film of hexagonal MoSe2(0001) on rhombohedral RbLuO2(10-14), fit 2 by r2SCAN+rVV10 -> interfacial work of separation 0.361 J/m^2, d_min (film–substrate) 3.35 Å, interface dipole barrier 0.712 eV
hexagonal MgB2(10-10) contact to rhombohedral RbIO3(11-20), fit 2 by r2SCAN+rVV10 with HSE06 band edges (remark: this method failed a lab check: a barrier's change between two metals on one substrate) -> n-type SBH 1.90 eV, p-type SBH 1.69 eV
film of orthorhombic BaCO3(100) on cubic Si(111), fit 2 by r2SCAN+rVV10 -> d_min (film–substrate) 1.78 Å
orthorhombic Na2S5(011)/rhombohedral MgTiO3(10-14) heterostructure by r2SCAN+rVV10 with HSE06 band edges -> valence band step from MgTiO3 to Na2S5 2.34 eV, conduction band step from MgTiO3 to Na2S5 -0.142 eV
film of cubic GaN(110) on tetragonal BaO2(001) by r2SCAN+rVV10 -> interfacial work of separation 0.719 J/m^2, d_min (film–substrate) 1.93 Å, interface dipole barrier 1.97 eV
1L-Mg(OH)2/1L-WSSe by r2SCAN+rVV10 -> interfacial binding energy (Eb) 15.1 meV/Å^2, interfacial distance 2.48 Å, interfacial dipole step ΔV -0.154 eV
cubic Y2Ti2O7(110)/monoclinic Cu2GeS3(010) heterostructure by r2SCAN+rVV10 with HSE06 band edges -> valence band step from Cu2GeS3 to Y2Ti2O7 -2.07 eV, conduction band step from Cu2GeS3 to Y2Ti2O7 1.20 eV
Ni on SiGe(110) by r2SCAN with HSE06 band edges -> n-type SBH 0.636 eV, p-type SBH 0.398 eV